DFT results

r2SCAN meta-GGA gives In$_2$Ga$_2$BSb$_5$ (I-4m2, tetragonal) a density of 5.677 g/cm^3, a mean nearest-neighbour (NN) spacing of 2.616 angstrom, a lattice parameter a of 4.298 angstrom, a unit cell dimension c of 31.31 angstrom and an average distance from the Sb site to its first coordination shell of 2.633 angstrom.

r2SCAN meta-GGA gives GeTe$_2$ (germanium ditelluride) (P-3m1, trigonal) a density of 6.576 g/cm^3, a mean nearest-neighbour (NN) spacing of 2.907 angstrom, a lattice parameter a of 4.162 angstrom and a mean Ge-site bond distance (CN = 6) of 2.907 angstrom.